crystal	case	method	remark	IAO partial charge on Zn in the ground state [e]
amorphous SiO2 on amorphous InGaZnO4 (model 2)	Zn atom (bonded to 3 O at 1.93 to 2.09 Å and 1 N at 1.95 Å; bonded to the added N; 1.4 Å into the amorphous InGaZnO4 from the interface) at an O vacancy with added N (charge -1; 2.2 Å into the amorphous InGaZnO4 from the interface) in a stack	DFT-HSE06	one small model of the interface; includes a wider rearrangement of the stack	1.52
amorphous Al2O3 on amorphous InGaZn4O7	Zn atom (bonded to 1 N at 1.90 Å and 3 O at 1.96 to 2.18 Å; bonded to the added N; 0.1 Å into the amorphous Al2O3 from the interface) at an O vacancy with 2 N in place of 2 O beside it (charge 0; 0.7 Å into the amorphous Al2O3 from the interface) in a stack	DFT-HSE06	one small model of the interface; includes a wider rearrangement of the stack; atoms move off their sites	1.49